Computed values

MgHf3B8 (#191), spin-orbit: if heavy | Ziman's formula (on r²SCAN's electron-phonon coupling, with PBEsol's spin-orbit correction) | relative temperature coefficient of the electron-phonon resistivity, d(ln ρ)/dT, at 300 K: 0.534 % per K